DFT results

Crystal & Space group & Method & Theoretical smallest direct gap [eV] & Median energy of the optical transitions [eV] \\
\hline
LaSeO & Cmce & HSE06 & 2.311 & 6.564 \\